Within r2SCAN, an isolated As solute atom in TaTiC2 (space group P4/mmm, #123) is found to have a heat of solution of As on C's site of 1.95 eV, a heat of solution of As on C's site at saturation of 2.76 eV and a change of volume by one atom of As on C's site of 12.5 Å³.